First-principles data

crystal	case	functional	remark	result
SiH2OH adsorbed on the Mo(321) surface	-	RPBE//rev-vdW-DF2	the same calculation in rev-vdW-DF2 missed its lab check	ΔEf (vs. H2O(g), SiH4(g), H2(g)) -2.52 eV
Ni(tmeda)Cl adsorbed on Ni-terminated δ-Ni2Si(100) (axes b < a < c)	tmeda: tetramethylethylenediamine	RPBE//rev-vdW-DF2	the same calculation in rev-vdW-DF2 missed its lab check; some starts fell apart, so it may be short-lived	formation energy E_f with respect to solid nickel and gaseous CH4, NH3, HCl and H2 5.90 eV
Ru(CH3CH(CH2)CH3)F4 surface species on the Al-terminated (100) facet of RuAl	-	rev-vdW-DF2	this method missed its lab check	energy of formation from Ru(s), CH4(g), HF(g) and H2(g) -2.18 eV
CH3N(C)CH2CH2NCH3* on Al/Ni-terminated NiAl(110)	-	RPBE//rev-vdW-DF2	the same calculation in rev-vdW-DF2 missed its lab check	ΔEf (vs. CH4(g), NH3(g), H2(g)) 8.13 eV
CHCHCCHCHC adsorbed on the silicon-terminated (021) face of the C49 polymorph of TiSi2 (a axis shortest, b axis longest)	-	r²SCAN+rVV10//rev-vdW-DF2	the same calculation in rev-vdW-DF2 missed its lab check; the surface itself rearranges	formation energy relative to CH4(g) and H2(g) 6.91 eV
Al(CH2CHCH2)I* on Al/Ir-terminated IrAl(110)	-	optB88-vdW//rev-vdW-DF2	the same calculation in rev-vdW-DF2 missed its lab check	energy of formation from Al(s), CH4(g), HI(g) and H2(g) -0.62 eV
AlI2* on Al/Rh-terminated RhAl(110)	-	optB88-vdW//rev-vdW-DF2	the same calculation in rev-vdW-DF2 missed its lab check; a pose with a barely broken bond is lower; some starts fell apart, so it may be short-lived	formation energy with Al(s), HI(g) and H2(g) as reference states -4.20 eV
AlHF on Al-terminated Al3Ta(110)	-	rev-vdW-DF2	this method missed its lab check	energy of formation from Al(s) and HF(g) -1.87 eV
C2H5 adsorbed on Al-terminated θ-CuAl2(001) precovered with 4.1 C2H5 per nm²	1.46 nm² cell	optB88-vdW//rev-vdW-DF2	the same calculation in rev-vdW-DF2 missed its lab check on clean surfaces; the surface itself rearranges	formation energy relative to CH4(g) and H2(g) 0.79 eV; adsorption energy relative to that on the clean surface (positive = destabilized) 0.01 eV
CH3C(O)CHC(CH2)O adsorbed on the Rh(111) surface precovered with 2.5 × 10^14 I atoms/cm²	1.57 nm² cell	RPBE//rev-vdW-DF2	the same calculation in rev-vdW-DF2 missed its lab check on clean surfaces	ΔEf (vs. CH4(g), H2O(g), H2(g)) 7.08 eV
single F-for-O substitution in amorphous-phase In2O3	mean over sites, Fermi level at the conduction band minimum, against ½F2 and ½O2	r2SCAN	a learned potential made the glass; not checked against measurements; the sites that gave a value needn't be typical; some sites trap no further electrons; some of its traps are shallow in r2SCAN, and may ionise in a larger cell	ΔEf (charge -1) 1.01 eV
AlBrCl on Al-terminated γ-TiAl(110)	-	RPBE//rev-vdW-DF2	the same calculation in rev-vdW-DF2 missed its lab check	energy of formation from Al(s), HBr(g), HCl(g) and H2(g) -3.00 eV
O interstitial in low-density amorphous InGaZnO4 (5.24 g/cm³)	at a site where it rests at charge 0 as a peroxide ion, with O bonded to Ga at 1.87 Å, Zn at 2.11 Å, and O bonded to Ga at 1.91 Å, In at 2.54 Å, Fermi level at the conduction band minimum, against ½O2	HISS	a learned potential made the glass; not checked against measurements, and a related check on crystals missed; one site in one model	ΔEf (charge 0) 1.27 eV; ΔEf (charge -2) -2.03 eV
vacant Si site near the SiO2/4H-SiC interface, SiO2 on both polar faces	0.7 Å into the 4H-SiC from interface 1, the Si face, (0001), of 4H-SiC against SiO2, at a site bonded to 3 C + 1 O, Fermi level at the VBM of 4H-SiC, against Si	HISS	one site in one model; includes a wider rearrangement of the stack; its rebonding leaves an atom further out short of a bond; a broken-symmetry spin state; not checked against measurements	ΔEf, charge state -1 10.13 eV
Pt(MeCp)(CH3) adsorbed on Si-terminated PtSi(011) (axes b < a < c)	-	rev-vdW-DF2	this method missed its lab check	formation energy with Pt(s), CH4(g) and H2(g) as reference states 5.87 eV
CHCH2CH2C adsorbed on the Ir(211) surface	-	r²SCAN+rVV10//rev-vdW-DF2	the same calculation in rev-vdW-DF2 missed its lab check	formation energy relative to CH4(g) and H2(g) 2.47 eV
F-for-O substitution in amorphous In-Ga oxide with 2 In to every 1 Ga	at an O site originally bonded to Ga at 1.81 Å, In at 2.14 Å, In at 2.28 Å, Fermi level at the conduction band minimum, against ½F2 and ½O2	r2SCAN	a learned potential made the glass; not checked against measurements; one site in one model	ΔEf (charge +1) -1.67 eV
CH3NC(CH3)O adsorbed on the Ni(111) surface	-	optB88-vdW//rev-vdW-DF2	the same calculation in rev-vdW-DF2 missed its lab check	formation energy relative to CH4(g), NH3(g), H2O(g) and H2(g) 2.09 eV
CHCHC adsorbed on the Ru(0001) surface	-	optB88-vdW//rev-vdW-DF2	the same calculation in rev-vdW-DF2 missed its lab check	formation energy relative to CH4(g) and H2(g) 2.69 eV
Cl interstitial in amorphous In-Ga-O (In:Ga = 1:1)	at a site where it rests at charge -1 as a chloride ion, with Cl bonded to Ga at 2.51 Å, In at 2.74 Å, In at 2.79 Å, Fermi level at the conduction band minimum, against ½Cl2	DD-PBE0	a learned potential made the glass; not checked against measurements; one site in one model	ΔEf (charge -1) -0.71 eV
C adatom on the Si-terminated (111) surface of CoSi2	-	RPBE//rev-vdW-DF2	the same calculation in rev-vdW-DF2 missed its lab check; the surface itself rearranges	formation energy relative to CH4(g) and H2(g) 3.20 eV
interstitial O in amorphous In-Ga oxide (In:Ga = 1:2)	at a site where it rests at charge 0 as a peroxide ion, with O bonded to Ga at 1.95 Å, In at 2.36 Å, and O bonded to Ga at 1.91 Å, In at 2.17 Å, Fermi level at the conduction band minimum, against ½O2	r2SCAN	a learned potential made the glass; not checked against measurements, and a related check on crystals missed; a single hole may be bound too weakly; one site in one model; includes a lasting rearrangement of the glass	ΔEf (charge -1) -0.13 eV
NH2 adsorbed on Si-terminated MnP-type RhSi(011) (axes b < a < c)	-	rev-vdW-DF2	this method missed its lab check	formation energy relative to NH3(g) and H2(g) -0.89 eV
interstitial O in amorphous Ga-Zn oxide (Ga:Zn = 1:5)	at a site where it rests at charge 0 as a peroxide ion, with O bonded to Zn at 1.93 Å, Zn at 2.08 Å, and O bonded to Zn at 1.94 Å, Zn at 1.98 Å, Fermi level at the conduction band minimum, against ½O2	r2SCAN	a learned potential made the glass; not checked against measurements, and a related check on crystals missed; a single hole may be bound too weakly; one site in one model; a lower form of another sort isn't counted; the holes would rather be in the valence band	ΔEf (charge -1) 0.21 eV
SiCl3 adsorbed on the ScSi (010) face terminated by scandium and silicon (c axis shortest, b axis longest)	-	r²SCAN+rVV10//rev-vdW-DF2	the same calculation in rev-vdW-DF2 missed its lab check; the program warned about an electronic state; some starts fell apart, so it may be short-lived	ΔEf (vs. HCl(g), SiH4(g), H2(g)) -4.73 eV
Cl-for-O substitution in amorphous Ga-Zn oxide with 1 Ga to every 1 Zn	at an O site originally bonded to Ga at 1.84 Å, Ga at 1.89 Å, Zn at 1.91 Å, Fermi level at the conduction band minimum, against ½Cl2 and ½O2	HSE06	a learned potential made the glass; not checked against measurements; one site in one model; includes a lasting rearrangement of the glass	ΔEf (charge -1) 2.38 eV
Ta(NH3)Br* on the N-terminated ε-TaN(10-11) surface	-	optB88-vdW//rev-vdW-DF2	the same calculation in rev-vdW-DF2 missed its lab check	energy of formation from Ta(s), HBr(g), NH3(g) and H2(g) -2.87 eV
SiH2F* on the Si-terminated hexagonal MoSi2(10-11) surface	-	RPBE//rev-vdW-DF2	the same calculation in rev-vdW-DF2 missed its lab check; the surface itself rearranges; a pose with a barely broken bond is lower; some starts fell apart, so it may be short-lived	ΔEf (vs. HF(g), SiH4(g), H2(g)) -1.06 eV
Ru(Me-amd)2(CO) adsorbed on Ru/Si-terminated CsCl-type RuSi(110)	Me-amd: N,N'-dimethylacetamidinate	optB88-vdW//rev-vdW-DF2	the same calculation in rev-vdW-DF2 missed its lab check	formation energy E_f with respect to solid ruthenium and gaseous CH4, NH3, H2O and H2 8.00 eV
ring-closed CH(SiI)CHCHCHCH adsorbed on the silicon-terminated (10-12) face of TaSi2	-	optB88-vdW//rev-vdW-DF2	the same calculation in rev-vdW-DF2 missed its lab check	formation energy relative to HI(g), SiH4(g), CH4(g) and H2(g) 3.67 eV
missing Ti atom in amorphous Ti35Al15N50	mean over sites	RPBE on r²SCAN geometries	not checked against measurements; a learned potential made the glass; sites were chosen for an easy hop of the host's atom	E_f (vs. bulk Ti) 2.64 eV
nitrogen incorporated in place of oxygen in an amorphous oxide of In, Ga and Zn in the atomic ratio 1:4:1	at an O site originally bonded to Ga at 1.87 Å, Ga at 2.10 Å, In at 2.18 Å, Fermi level at the conduction band minimum, against ½N2 and ½O2	DD-PBE0	a learned potential made the glass; not checked against measurements, and a related check on crystals missed; a single hole may be bound too weakly; one site in one model	ΔEf (charge 0) 4.26 eV